compound & space group & system & theory & remark & CQ(¹¹⁵In) [MHz] & spin density integrated over the atom's Voronoi cell [electrons] \\
\hline
bixbyite In2O3 & Ia-3 & vacancy of In, charge -2, spin 1/2, on the In site with 6 O at a mean 2.19 Å, about C1 symmetry, nucleus: In with 6 O at 2.13 to 2.23 Å, 4.71 Å from the atom with the most spin & r2SCAN on HSE06 geometries & this charge is never the stable one & -95.5 & 0.000 \\
InGaZnO4 & P2/m & N on O's site next to Zn on Ga's site, Ga and Zn ordered in rows, charge +3, spin 1/2, on the O site with 1 Ga and 3 In at a mean 2.15 Å, about C1 symmetry, nucleus: In with 5 O at 2.05 to 2.27 Å and 1 N at 2.28 Å, 2.28 Å from the atom with the most spin & DD-PBE0 on HSE06 geometries & - & 149 & 0.009 \\